| Crystal | Space group | Theory | E_f [eV per atom] |
|---|---|---|---|
| In4Ga2ScAlO12 | #1 | MACE-MPA-0 (machine-learned potential) | -2.1 |